Relaxed structures from a DFT study of these cases:
- a Ga vacancy with added 3 H near the interface of Al2O3 on GaN(0001)
- a Ga vacancy near the interface of Al2O3 on GaN(0001)

They can include metastable forms and reference structures, such as a clean host or a free molecule. Learned potentials proposed many of the starting structures, and made any amorphous part.

A periodic cell (Al52Ga74H7N75O79, charge +1, net moment 1 μB), relaxed in r2SCAN:
287
Lattice="11.4785 0 0 -0.4415 11.47 0 -0.3313 -0.3754 23.6772" pbc="T T T"
N 7.856 5.498 0.04
N 0.79 10.087 0.034
N 8.738 2.458 0.111
N 2.523 4.011 0.073
N 10.948 4.787 0.129
N 6.535 0.175 0.226
N 0.332 1.69 0.187
N 4.741 6.266 0.166
N 6.957 8.554 0.15
N 3.898 9.365 0.189
N 1.678 7.065 0.254
N 10.039 7.833 0.302
N 9.149 10.888 0.29
Ga 5.156 1.485 0.669
Ga 2.154 2.2 0.695
Ga 7.353 3.738 0.675
Ga 2.539 10.631 0.741
Ga 8.295 0.734 0.849
Ga 10.471 3.009 0.769
Ga 4.307 4.471 0.75
Ga 1.22 5.246 0.801
Ga 9.57 6.004 0.808
Ga 6.549 6.751 0.771
Ga 3.475 7.574 0.819
Ga 0.338 8.359 0.836
Ga 5.664 9.831 0.82
Ga 10.963 11.34 0.794
Ga 8.677 9.084 0.89
N 5.184 1.45 2.658
N 2.11 2.212 2.665
N 10.5 2.979 2.72
N 7.394 3.735 2.674
N 4.305 4.496 2.712
N 1.226 5.271 2.744
N 6.527 6.792 2.73
N 2.539 10.63 2.706
N 10.953 11.382 2.737
N 8.285 0.7 2.775
N 9.61 6.021 2.757
N 3.435 7.567 2.756
N 0.353 8.336 2.772
N 8.72 9.095 2.811
N 5.648 9.862 2.756
Ga 3.43 0.948 3.331
Ga 5.638 3.223 3.328
Ga 6.506 0.193 3.36
Ga 0.353 1.708 3.35
Ga 8.726 2.492 3.367
Ga 2.547 3.984 3.356
Ga 10.941 4.755 3.384
Ga 7.838 5.505 3.358
Ga 4.762 6.278 3.356
Ga 1.672 7.05 3.392
Ga 10.057 7.808 3.389
Ga 6.952 8.574 3.4
Ga 3.87 9.363 3.36
Ga 0.794 10.12 3.395
Ga 9.176 10.892 3.386
N 6.518 0.191 5.311
N 3.424 0.953 5.292
N 0.349 1.709 5.311
N 8.742 2.479 5.325
N 5.642 3.235 5.291
N 2.54 3.994 5.318
N 10.945 4.758 5.34
N 7.85 5.524 5.311
N 4.761 6.296 5.313
N 1.667 7.051 5.346
N 10.064 7.815 5.345
N 6.966 8.594 5.344
N 3.871 9.363 5.312
N 0.785 10.116 5.344
N 9.181 10.89 5.334
Ga 5.188 1.458 5.936
Ga 7.406 3.746 5.943
Ga 4.313 4.507 5.925
Ga 6.534 6.802 5.945
Ga 3.439 7.576 5.942
Ga 5.637 9.878 5.948
Ga 2.556 10.644 5.943
Ga 11.384 -0.065 5.964
Ga 8.289 0.691 5.951
Ga 2.105 2.214 5.97
Ga 10.51 2.975 5.976
Ga 1.226 5.266 5.983
Ga 9.612 6.026 5.96
Ga 0.347 8.329 5.973
Ga 8.743 9.103 5.959
N -0.085 -0.069 7.918
N 8.298 0.679 7.908
N 5.179 1.461 7.885
N 2.097 2.219 7.939
N 10.522 2.971 7.944
N 7.415 3.749 7.895
N 4.308 4.521 7.876
N 9.614 6.026 7.916
N 6.55 6.823 7.894
N 3.437 7.586 7.899
N 8.765 9.105 7.914
N 5.638 9.891 7.9
N 2.555 10.649 7.89
N 1.22 5.274 7.961
N 0.353 8.327 7.953
Ga 6.516 0.214 8.538
Ga 8.737 2.464 8.527
Ga 5.636 3.243 8.49
Ga 4.78 6.307 8.48
Ga 1.689 7.062 8.546
Ga 10.058 7.8 8.543
Ga 6.98 8.627 8.505
Ga 3.87 9.38 8.523
Ga 0.799 10.122 8.516
Ga 3.428 0.95 8.566
Ga 0.348 1.685 8.62
Ga 2.566 3.997 8.559
Ga 10.916 4.764 8.59
Ga 7.847 5.531 8.551
Ga 9.197 10.891 8.565
N 5.631 3.26 10.415
N 4.808 6.323 10.409
N 6.985 8.677 10.444
N 0.878 10.324 10.44
N 6.497 0.26 10.488
N 3.411 0.961 10.527
N 8.736 2.463 10.465
N 2.59 4.008 10.535
N 7.818 5.527 10.519
N 1.786 7.002 10.541
N 9.952 7.732 10.5
N 3.866 9.396 10.474
N 9.221 10.893 10.524
N 0.343 1.656 10.624
N 10.892 4.761 10.579
H 1.14 7.697 10.909
H 10.832 8.04 10.907
Ga 7.384 3.718 11.047
Ga 10.462 2.935 11.134
Ga 4.387 4.559 11.06
Ga 1.218 5.231 11.114
Ga 6.536 6.873 11.072
Ga 3.563 7.608 11.084
Ga 8.74 9.142 11.11
Ga 5.647 9.942 11.053
Ga 8.28 0.688 11.166
Ga 5.167 1.532 11.155
Ga 2.121 2.232 11.207
Ga 2.602 10.656 11.217
Ga -0.096 -0.169 11.321
Ga 9.524 5.981 11.295
H 8.332 0.61 12.699
O 6.638 7.408 12.833
O 4.811 1.89 12.934
O 7.3 3.337 12.866
O 4.828 4.755 12.899
O 1.074 5.05 12.938
O 3.94 7.533 12.882
O 9.153 8.947 12.923
O 5.372 10.016 12.876
O 1.811 2.437 13.052
O 10.353 2.951 13.063
O 9.043 6.119 13.141
O -0.2 10.678 13.083
O 2.573 10.828 13.1
H 1.215 8.35 13.516
O 0.4 7.824 13.578
Al 5.597 3.268 13.743
Al 8.192 7.681 13.681
Al 0.447 3.551 13.793
Al 5.351 8.405 13.814
Al 8.696 2.865 13.877
Al 4.145 6.07 13.877
Al 4.192 10.895 13.927
Al 10.57 9.256 14.123
Al 0.881 6.225 14.307
Al 1.14 11.233 14.316
Al 2.806 2.439 14.547
O 2.615 6.103 14.745
O 8.606 1.302 14.752
O -0.409 5.028 14.806
Al 9.297 5.679 14.919
O 7 8.641 14.858
O 5.491 0.469 15.041
O 4.121 3.57 14.996
O 5.157 6.876 15.044
O 4.266 9.417 14.968
O 0.356 0.855 15.12
O 9.62 7.594 15.105
O 2.986 0.784 15.232
O 6.607 2.955 15.241
O 8.892 3.974 15.187
O 0.743 9.756 15.28
O 9.45 10.258 15.253
Al 10.108 0.532 15.382
O 1.34 3.174 15.374
Al 6.985 1.168 15.614
O 7.547 5.933 15.722
Al 7.958 9.657 15.972
Al 6.53 7.332 16.143
Al 7.423 4.195 16.31
O 0.793 6.448 16.372
Al 4.455 0.848 16.519
Al 2.529 6.492 16.462
Al 0.609 1.979 16.645
Al -0.153 4.992 16.592
O 7.232 11.099 16.577
Al 4.329 3.943 16.729
Al 4.076 9.165 16.662
O 10.298 1.471 16.848
O 2.581 8.213 16.843
Al 1.008 9.17 16.901
O 9.797 5.814 16.99
Al 9.618 7.591 17.008
O 7.981 8.282 17.098
O 6.115 1.438 17.232
O 3.783 2.369 17.311
O 5.325 8.051 17.349
O 5.898 4.51 17.381
O 3.209 5.2 17.427
O 10.82 8.829 17.437
O 0.029 3.558 17.546
O 3.948 10.751 17.461
O 8.496 3.822 17.784
Al 7.114 0.366 18.102
O 1.47 1.351 18.092
Al 9.519 2.444 18.062
O 1.562 9.863 18.494
Al 9.055 5.353 18.711
O 8.469 1.174 18.782
Al 3.339 2.334 19.025
O 9.68 7.224 19.014
Al 5.063 7.673 19.07
Al 10.255 9.274 19.114
Al 1.512 -0.018 19.215
Al 5.883 4.643 19.213
O 1.613 6.635 19.342
O 8.665 10.106 19.335
O 5.88 10.776 19.257
O -0.647 10.994 19.3
Al 0.299 3.458 19.41
O 2.132 3.662 19.373
Al 2.903 5.32 19.367
O 4.627 6.009 19.416
O 3.728 8.796 19.415
Al 4.063 10.642 19.368
O 10.549 2.182 19.512
O 10.691 4.954 19.476
O 3.38 0.607 19.605
Al 1.924 8.437 19.645
Al 9.85 0.477 19.686
O 4.821 3.267 19.688
O 7.525 5.21 19.71
Al -0.231 6.665 19.847
O 6.493 8.083 19.936
Al 7.101 9.678 19.867
O 0.103 8.494 20.088
O 1.565 -0.286 21.138
O 6.728 2.078 21.348
O 0.522 3.617 21.32
O 3.01 5.167 21.291
O 3.952 10.611 21.32
O 9.315 0.617 21.416
O 3.396 2.292 21.543
O 5.791 4.776 21.532
O 2.028 8.622 21.465
Al 5.243 2.937 21.577
O 8.952 3.854 21.583
O 10.776 6.319 21.578
O 7.232 9.754 21.635
Al 3.15 0.457 21.679
Al 7.593 5.13 21.66
O 8.014 6.918 21.73
O 4.82 7.643 21.739
O 10.013 9.257 21.742
Al 0.464 9.583 21.767
Al 8.344 2.127 21.901
Al 2.225 3.652 21.862
Al 10.594 4.515 21.927
Al 6.623 8.065 21.892
Al 4.46 5.9 21.982
Al 3.649 8.995 22.014
Al 9.616 7.526 22.158
Al 8.753 10.471 22.152
H -0.023 1.294 22.843
H 6.242 -0.228 22.882
H 1.344 6.718 22.912
N 3.087 0.515 23.647
N 5.256 2.868 23.648

A periodic cell (Al52Ga74H7N75O79), relaxed in r2SCAN:
287
Lattice="11.4785 0 0 -0.4415 11.47 0 -0.3313 -0.3754 23.6772" pbc="T T T"
N 7.869 5.504 0.041
N 0.795 10.098 0.035
N 8.747 2.464 0.111
N 2.53 4.01 0.084
N 10.96 4.792 0.125
N 6.968 8.56 0.149
N 6.543 0.182 0.226
N 0.34 1.696 0.187
N 4.752 6.271 0.165
N 1.689 7.071 0.247
N 3.911 9.375 0.187
N 10.052 7.839 0.286
N 9.156 10.894 0.281
Ga 5.164 1.491 0.674
Ga 2.161 2.201 0.704
Ga 7.362 3.745 0.676
Ga 2.548 10.636 0.741
Ga 8.303 0.74 0.847
Ga 10.48 3.017 0.769
Ga 4.316 4.478 0.752
Ga 1.229 5.253 0.799
Ga 9.583 6.013 0.802
Ga 6.559 6.757 0.769
Ga 3.487 7.582 0.813
Ga 0.347 8.367 0.829
Ga 5.675 9.838 0.821
Ga 10.967 11.347 0.793
Ga 8.689 9.088 0.882
N 5.189 1.46 2.66
N 2.114 2.219 2.67
N 10.505 2.99 2.718
N 7.398 3.746 2.672
N 4.31 4.507 2.711
N 1.232 5.282 2.739
N 9.615 6.033 2.75
N 6.533 6.803 2.727
N 3.441 7.579 2.75
N 2.543 10.64 2.703
N 10.956 11.393 2.734
N 8.29 0.71 2.773
N 0.358 8.348 2.763
N 8.726 9.107 2.803
N 5.653 9.873 2.755
Ga 3.435 0.955 3.337
Ga 5.643 3.233 3.331
Ga 6.51 0.203 3.363
Ga 0.356 1.716 3.356
Ga 8.729 2.503 3.365
Ga 2.551 3.995 3.356
Ga 10.946 4.768 3.381
Ga 7.843 5.517 3.357
Ga 4.766 6.29 3.354
Ga 1.677 7.063 3.389
Ga 10.063 7.821 3.385
Ga 6.957 8.585 3.399
Ga 3.873 9.375 3.363
Ga 0.798 10.132 3.396
Ga 9.181 10.902 3.391
N 6.517 0.205 5.311
N 3.426 0.963 5.293
N 0.348 1.72 5.312
N 8.739 2.495 5.321
N 5.644 3.248 5.29
N 2.541 4.009 5.313
N 10.944 4.775 5.332
N 7.849 5.54 5.307
N 4.762 6.312 5.307
N 1.666 7.067 5.337
N 10.064 7.832 5.334
N 6.963 8.61 5.34
N 3.87 9.38 5.311
N 0.786 10.132 5.338
N 9.182 10.907 5.336
Ga 5.186 1.472 5.946
Ga 7.405 3.763 5.948
Ga 4.315 4.524 5.924
Ga 6.532 6.818 5.948
Ga 3.438 7.593 5.941
Ga 11.39 -0.058 5.983
Ga 8.286 0.708 5.953
Ga 2.108 2.227 5.965
Ga 10.507 2.992 5.969
Ga 1.226 5.284 5.979
Ga 9.611 6.047 5.957
Ga 0.347 8.35 5.981
Ga 8.742 9.116 5.957
Ga 5.634 9.894 5.955
Ga 2.55 10.655 5.964
N -0.085 -0.056 7.934
N 8.284 0.704 7.906
N 5.175 1.483 7.891
N 2.101 2.236 7.925
N 10.511 2.997 7.929
N 7.41 3.772 7.897
N 4.311 4.542 7.868
N 1.215 5.292 7.949
N 9.605 6.054 7.906
N 6.543 6.842 7.893
N 3.433 7.606 7.888
N 0.347 8.348 7.935
N 8.756 9.12 7.904
N 5.633 9.912 7.903
N 2.547 10.663 7.901
Ga 8.733 2.487 8.531
Ga 5.631 3.265 8.503
Ga 2.568 4.015 8.543
Ga 4.768 6.33 8.484
Ga 1.68 7.092 8.539
Ga 10.063 7.827 8.549
Ga 6.975 8.646 8.512
Ga 3.862 9.396 8.536
Ga 9.18 10.907 8.544
Ga 6.505 0.235 8.553
Ga 3.422 0.962 8.58
Ga 0.348 1.719 8.592
Ga 10.904 4.791 8.576
Ga 7.845 5.557 8.555
Ga 0.806 10.127 8.621
N 5.628 3.293 10.429
N 4.788 6.35 10.407
N 6.977 8.699 10.447
N 6.482 0.284 10.507
N 3.413 0.986 10.534
N 8.731 2.494 10.469
N 2.589 4.029 10.505
N 7.819 5.561 10.519
N 1.772 7.024 10.516
N 9.948 7.767 10.498
N 3.854 9.414 10.482
N 0.829 10.146 10.521
N 9.192 10.919 10.504
N 0.335 1.727 10.592
N 10.87 4.798 10.557
H 1.149 7.753 10.872
H 10.828 8.108 10.885
Ga 1.208 5.255 11.04
Ga -0.056 -0.132 11.066
Ga 10.459 2.983 11.134
Ga 7.383 3.754 11.053
Ga 4.372 4.591 11.07
Ga 6.515 6.893 11.057
Ga 3.528 7.63 11.103
Ga 8.735 9.162 11.123
Ga 5.627 9.955 11.056
Ga 8.271 0.717 11.164
Ga 5.144 1.564 11.174
Ga 2.125 2.259 11.195
Ga 2.521 10.663 11.18
Ga 9.527 6.034 11.305
H 0.407 9.862 12.527
H 8.333 0.642 12.695
O 6.573 7.369 12.83
O 7.307 3.385 12.877
O 4.759 4.786 12.917
O 1.091 5.044 12.861
O 3.868 7.496 12.907
O 9.061 8.937 12.937
O 5.362 9.968 12.881
O 4.784 1.967 12.951
O 1.833 2.486 13.036
O -0.113 10.521 13.037
O 10.373 3.018 13.068
O 2.575 10.87 13.109
O 9.016 6.113 13.156
O 0.202 7.833 13.482
Al 5.599 3.329 13.749
Al 8.116 7.648 13.672
Al 0.485 3.594 13.799
Al 5.296 8.348 13.815
Al 8.713 2.895 13.879
Al 4.008 6.05 13.94
Al 4.192 10.843 13.921
Al 0.837 6.359 14.018
Al 10.538 9.029 14.165
Al 1.204 11.18 14.396
Al 2.838 2.439 14.517
O 8.619 1.313 14.737
O 2.439 6.14 14.817
O -0.312 5.179 14.854
Al 9.322 5.711 14.939
O 6.955 8.594 14.867
O 5.481 0.459 15.011
O 0.335 0.818 15.003
O 4.113 3.619 15.012
O 4.244 9.39 14.975
O 5.085 6.839 15.065
O 6.627 2.963 15.234
O 8.957 3.987 15.198
O 9.564 7.603 15.154
O 9.452 10.209 15.208
Al 10.101 0.476 15.346
O 2.976 0.804 15.273
O 1.343 3.143 15.367
O 0.779 9.757 15.364
Al 6.987 1.156 15.579
O 7.511 5.91 15.677
Al 7.961 9.607 15.949
Al 6.49 7.294 16.143
Al 7.453 4.19 16.31
Al 4.462 0.833 16.514
O 7.249 11.074 16.533
Al 0.614 1.927 16.589
Al -0.183 5.004 16.647
Al 2.405 6.455 16.555
Al 4.347 3.956 16.744
Al 4.048 9.13 16.664
O 10.331 1.367 16.829
O 2.566 8.184 16.889
O 9.714 5.795 16.977
O 0.744 6.398 16.969
Al 0.996 9.136 16.957
Al 9.595 7.579 17.075
O 7.948 8.262 17.119
O 6.131 1.409 17.203
O 3.821 2.368 17.316
O 5.925 4.507 17.392
O 5.308 8.033 17.358
O -0.069 3.483 17.512
O 3.246 5.199 17.458
O 10.777 8.861 17.458
O 3.946 10.731 17.455
O 8.505 3.778 17.788
O 1.473 1.315 18.043
Al 9.601 2.432 18.008
Al 7.152 0.348 18.064
O 1.571 9.849 18.534
O 8.504 1.166 18.739
Al 9.062 5.317 18.708
Al 3.369 2.335 19.021
O 9.69 7.194 19.017
Al 5.068 7.667 19.076
Al 10.268 9.284 19.139
Al 1.522 -0.017 19.208
Al 5.904 4.638 19.216
O 5.897 10.78 19.235
O -0.633 10.993 19.338
Al 0.311 3.436 19.395
O 2.136 3.642 19.351
Al 2.93 5.302 19.387
O 3.748 8.8 19.448
O 8.675 10.104 19.35
Al 4.076 10.643 19.355
O 10.571 2.162 19.515
O 10.718 4.933 19.451
O 4.654 6.002 19.451
O 1.684 6.625 19.49
O 3.389 0.61 19.597
Al 9.855 0.479 19.68
O 4.835 3.27 19.697
O 7.544 5.195 19.717
Al 1.946 8.427 19.681
Al -0.189 6.643 19.814
O 6.5 8.081 19.941
Al 7.104 9.677 19.86
O 0.113 8.476 20.092
O 1.578 -0.268 21.148
O 0.539 3.607 21.319
O 3.051 5.118 21.307
O 3.975 10.627 21.322
O 9.313 0.621 21.412
O 6.734 2.076 21.356
O 3.411 2.285 21.549
O 5.816 4.772 21.545
O 2.036 8.656 21.49
Al 5.253 2.942 21.584
O 8.967 3.851 21.584
O 10.783 6.304 21.556
O 7.233 9.758 21.631
Al 3.164 0.459 21.682
Al 7.611 5.131 21.661
O 8.025 6.921 21.729
O 4.83 7.644 21.75
O 10.022 9.263 21.734
Al 0.473 9.602 21.769
Al 8.352 2.128 21.9
Al 2.236 3.634 21.877
Al 10.612 4.511 21.92
Al 6.633 8.067 21.889
Al 4.482 5.896 21.978
Al 3.668 9.009 22.011
Al 9.636 7.522 22.136
Al 8.756 10.473 22.142
H -0.011 1.302 22.843
H 6.247 -0.218 22.881
H 1.354 6.724 22.904
N 3.096 0.52 23.653
N 5.264 2.874 23.653

A periodic cell (Al52Ga74H7N75O79), relaxed in r2SCAN:
287
Lattice="11.4785 0 0 -0.4415 11.47 0 -0.3313 -0.3754 23.6772" pbc="T T T"
N 7.859 5.501 0.04
N 0.791 10.093 0.036
N 8.739 2.461 0.107
N 2.523 4.01 0.087
N 10.951 4.792 0.12
N 6.961 8.558 0.15
N 6.537 0.178 0.227
N 0.334 1.693 0.187
N 4.746 6.268 0.164
N 3.903 9.37 0.188
N 1.682 7.068 0.25
N 10.044 7.836 0.291
N 9.151 10.891 0.283
Ga 5.157 1.489 0.669
Ga 2.157 2.198 0.699
Ga 7.354 3.742 0.669
Ga 4.31 4.475 0.75
Ga 2.542 10.632 0.74
Ga 8.298 0.738 0.844
Ga 10.473 3.016 0.762
Ga 1.22 5.25 0.798
Ga 9.575 6.009 0.8
Ga 6.552 6.754 0.767
Ga 3.481 7.577 0.812
Ga 0.34 8.364 0.83
Ga 5.668 9.834 0.819
Ga 10.963 11.343 0.791
Ga 8.682 9.086 0.882
N 5.186 1.454 2.66
N 2.111 2.215 2.67
N 10.501 2.985 2.715
N 7.396 3.74 2.671
N 4.307 4.502 2.713
N 1.227 5.277 2.742
N 6.529 6.798 2.729
N 2.54 10.634 2.707
N 10.953 11.387 2.736
N 8.287 0.704 2.772
N 9.612 6.027 2.752
N 3.436 7.573 2.752
N 0.354 8.343 2.767
N 8.723 9.101 2.806
N 5.649 9.867 2.757
Ga 3.432 0.95 3.334
Ga 5.64 3.228 3.328
Ga 6.508 0.198 3.361
Ga 0.353 1.712 3.35
Ga 8.727 2.497 3.364
Ga 2.548 3.989 3.355
Ga 10.941 4.761 3.381
Ga 7.839 5.51 3.354
Ga 4.762 6.285 3.354
Ga 1.673 7.057 3.39
Ga 10.059 7.815 3.386
Ga 6.955 8.58 3.399
Ga 3.87 9.368 3.362
Ga 0.795 10.126 3.396
Ga 9.177 10.897 3.388
N 6.518 0.198 5.312
N 3.426 0.958 5.294
N 0.348 1.715 5.309
N 8.742 2.486 5.322
N 5.644 3.242 5.29
N 2.54 4.001 5.316
N 10.944 4.765 5.337
N 7.849 5.532 5.307
N 4.76 6.306 5.309
N 1.665 7.059 5.344
N 10.063 7.824 5.34
N 6.966 8.603 5.343
N 3.869 9.371 5.314
N 0.785 10.124 5.345
N 9.182 10.898 5.337
Ga 5.188 1.466 5.941
Ga 7.408 3.753 5.946
Ga 4.315 4.516 5.923
Ga 6.532 6.809 5.945
Ga 3.436 7.584 5.946
Ga 11.386 -0.058 5.975
Ga 8.288 0.699 5.956
Ga 2.105 2.219 5.968
Ga 10.509 2.981 5.975
Ga 1.225 5.274 5.984
Ga 9.61 6.037 5.958
Ga 0.345 8.338 5.979
Ga 8.743 9.11 5.964
Ga 5.635 9.886 5.952
Ga 2.554 10.651 5.956
N -0.081 -0.058 7.928
N 8.295 0.689 7.91
N 5.18 1.474 7.888
N 2.097 2.224 7.93
N 10.519 2.978 7.938
N 7.417 3.759 7.894
N 4.313 4.532 7.868
N 9.609 6.041 7.909
N 6.545 6.832 7.89
N 3.429 7.595 7.899
N 8.763 9.114 7.915
N 5.631 9.901 7.901
N 2.549 10.66 7.902
N 1.218 5.282 7.958
N 0.348 8.342 7.952
Ga 6.513 0.223 8.549
Ga 8.738 2.473 8.537
Ga 5.639 3.257 8.499
Ga 2.573 4 8.546
Ga 4.775 6.319 8.487
Ga 6.976 8.635 8.508
Ga 3.864 9.386 8.535
Ga 0.798 10.135 8.546
Ga 3.43 0.963 8.576
Ga 0.35 1.701 8.626
Ga 10.905 4.773 8.581
Ga 7.844 5.543 8.555
Ga 1.679 7.077 8.551
Ga 10.06 7.81 8.556
Ga 9.196 10.901 8.571
N 5.636 3.28 10.421
N 4.8 6.337 10.409
N 6.973 8.685 10.439
N 6.489 0.269 10.497
N 3.417 0.976 10.53
N 8.741 2.473 10.475
N 2.607 3.995 10.509
N 7.812 5.537 10.514
N 1.786 6.981 10.535
N 9.93 7.733 10.504
N 3.849 9.401 10.481
N 0.852 10.225 10.491
N 9.223 10.907 10.521
N 0.349 1.684 10.625
N 10.876 4.772 10.559
H 0.643 9.322 10.905
Ga 1.221 5.199 11.042
H 1.123 7.584 11.015
H 10.787 7.99 10.988
Ga 10.47 2.956 11.149
Ga 7.389 3.732 11.055
Ga 4.386 4.577 11.076
Ga 6.528 6.88 11.078
Ga 3.546 7.612 11.108
Ga 8.724 9.155 11.115
Ga 5.635 9.944 11.057
Ga 8.279 0.694 11.17
Ga 5.162 1.555 11.168
Ga 2.132 2.242 11.225
Ga 2.592 10.682 11.217
Ga -0.085 -0.124 11.31
Ga 9.512 5.991 11.312
H 8.319 0.622 12.702
O 6.624 7.394 12.836
O 4.814 1.96 12.934
O 7.319 3.382 12.878
O 4.774 4.79 12.915
O 1.093 5.043 12.861
O 3.902 7.503 12.901
O 9.095 8.97 12.914
O 5.361 9.981 12.875
O 1.832 2.48 13.066
O 10.381 3.015 13.078
O 9.021 6.1 13.142
O -0.204 10.747 13.062
O 2.591 10.882 13.091
O 0.192 7.844 13.379
Al 5.606 3.323 13.75
Al 8.185 7.678 13.691
Al 0.481 3.614 13.822
Al 5.327 8.361 13.819
Al 8.72 2.896 13.892
Al 4.019 6.059 13.941
Al 4.195 10.86 13.931
Al 0.819 6.387 13.993
Al 10.655 9.208 14.002
Al 1.151 11.216 14.308
Al 2.821 2.452 14.564
O 8.643 1.317 14.744
O -0.315 5.19 14.842
O 2.433 6.17 14.79
Al 9.309 5.71 14.936
O 6.967 8.615 14.866
O 5.511 0.462 15.007
O 4.117 3.631 15.004
O 4.257 9.4 14.97
O 0.381 0.857 15.118
O 5.098 6.852 15.059
O 9.53 7.57 15.132
O 3.007 0.799 15.243
O 6.636 2.961 15.232
O 8.962 3.987 15.209
O 9.472 10.22 15.197
O 0.76 9.756 15.275
Al 10.133 0.484 15.361
O 1.345 3.183 15.398
Al 7.011 1.155 15.584
O 7.499 5.9 15.699
Al 7.988 9.622 15.941
Al 6.504 7.309 16.142
Al 7.446 4.189 16.321
Al 4.48 0.838 16.498
Al 2.401 6.473 16.533
O 7.266 11.082 16.543
Al 0.604 1.956 16.634
Al -0.181 5.012 16.637
Al 4.344 3.968 16.741
Al 4.051 9.14 16.658
O 10.318 1.371 16.867
O 0.742 6.411 16.946
O 2.555 8.207 16.852
Al 0.984 9.164 16.894
O 9.719 5.796 16.986
Al 9.601 7.584 17.026
O 7.957 8.276 17.115
O 6.138 1.414 17.202
O 3.813 2.372 17.286
O 5.917 4.498 17.399
O 3.241 5.216 17.442
O 5.307 8.038 17.353
O 10.779 8.869 17.423
O 3.954 10.742 17.45
O -0.079 3.503 17.527
O 8.494 3.788 17.797
Al 9.575 2.438 18.031
Al 7.15 0.35 18.069
O 1.501 1.382 18.11
O 1.559 9.866 18.494
Al 9.054 5.336 18.706
O 8.485 1.174 18.767
Al 3.293 2.321 18.971
O 9.694 7.216 19.012
Al 5.061 7.67 19.07
Al 10.264 9.283 19.105
Al 1.519 -0.017 19.216
Al 5.885 4.631 19.22
O 5.897 10.778 19.237
O 2.116 3.67 19.346
O -0.638 11.002 19.309
Al 0.295 3.449 19.405
Al 2.919 5.313 19.381
O 3.738 8.808 19.431
O 8.676 10.107 19.355
Al 4.079 10.649 19.35
O 10.558 2.171 19.528
O 10.698 4.943 19.476
O 4.642 6.007 19.45
O 1.673 6.639 19.477
O 3.389 0.607 19.603
Al 9.851 0.48 19.681
O 4.793 3.267 19.685
O 7.53 5.203 19.716
Al 1.935 8.443 19.655
Al -0.197 6.658 19.814
O 6.49 8.082 19.941
Al 7.105 9.674 19.858
O 0.108 8.499 20.08
O 1.569 -0.272 21.143
O 0.531 3.609 21.325
O 3.035 5.127 21.309
O 3.972 10.624 21.324
O 9.311 0.62 21.416
O 6.722 2.081 21.35
O 5.802 4.767 21.536
O 2.031 8.656 21.476
O 3.395 2.284 21.563
Al 5.231 2.936 21.56
O 8.956 3.854 21.585
O 10.786 6.32 21.563
O 7.231 9.755 21.631
Al 3.159 0.458 21.675
Al 7.599 5.13 21.652
O 8.018 6.919 21.731
O 4.823 7.644 21.75
O 10.021 9.262 21.746
Al 0.465 9.594 21.761
Al 8.343 2.128 21.892
Al 2.228 3.638 21.878
Al 10.603 4.52 21.909
Al 6.626 8.066 21.887
Al 4.472 5.896 21.974
Al 3.659 9.007 22.008
Al 9.628 7.525 22.14
Al 8.754 10.471 22.142
H -0.017 1.298 22.843
H 6.241 -0.224 22.882
H 1.345 6.72 22.907
N 3.09 0.514 23.653
N 5.257 2.87 23.652
